Sc-substituted wurtzite GaN (50% cation-site substitution), (0001) film at +2% biaxial strain, one quasi-random Ga24Sc24N48 cell, uniform polarization reversal through the layered hexagonal structure | GGA-PBEsol | ½ΔP on switching, c-axis component 81.5 μC/cm2
wurtzite GaN with 33.3% Sc on the cation sublattice, the Sc atoms occupying only every other basal plane, stress-free, Ga32Sc16N48 cell, uniform polarization reversal through the layered hexagonal structure | LDA | ½ΔP on switching, c-axis component 120.1 μC/cm2